Computed values

SrCaMgGa7 (Pmm2), periodic 1/1 multilayer / GGA-PBEsol / mean density of states in a window of roughly ±0.4 eV centred on EF: 0.257 states/eV per atom
ZnGa2Se4 (P-42m) / HSE / mean atomic volume: 24 Å³ per atom
Hg2ZnCdS4 (Cm), periodic 1/1 multilayer / GGA-PBEsol / harmonic average of the effective mass of holes over crystal directions: 0.131 m0
ZrNbC (P3m1), 1 + 1 superlattice / PET-OMat-S (machine-learned potential) / VRH shear modulus G: 53.82 GPa / Young's modulus (Voigt–Reuss–Hill average): 144.9 GPa / highest Gamma-point phonon wavenumber of the calculated cell: 565.6 cm^-1 / VRH Poisson's ratio: 0.346 / longitudinal sound velocity vl (polycrystalline): 5.739 km s⁻¹ / transverse wave speed cT in a polycrystalline solid: 2.784 km s⁻¹
Mg4Ru2CuAg (P4/mmm), periodic 2/2 multilayer / rMS-RPBEl / mean density of states in a window of roughly ±0.4 eV centred on EF: 0.481 states/eV per atom
Th2SnPbS6 (Pm), periodic 1/1 multilayer / HSE / theoretical energy band gap: 1.7 eV
Hf4Ga2BC (R3m), 1 + 1 superlattice / PET-OMat-S (machine-learned potential) / C44: 65.63 GPa / VRH Poisson's ratio: 0.261 / longitudinal sound velocity vl (polycrystalline): 4.423 km s⁻¹ / transverse wave speed cT in a polycrystalline solid: 2.517 km s⁻¹ / Debye temperature (elastic): 323.4 K
Pt2Ag (P-3m1) / GGA-PBEsol / mean density of states in a window of roughly ±0.4 eV centred on EF: 0.986 states/eV per atom / VRH shear modulus G: 66.95 GPa / Young's modulus (Voigt–Reuss–Hill average): 182.7 GPa / C11: 374.4 GPa / C12: 171.4 GPa / C13: 155.3 GPa